{"formula": "monoclinic Ba₂ZnO₃", "sg": "C2/c, #15", "xc": "MACE-MPA-0 (machine-learned potential)", "E_f [eV per atom]": -2.31}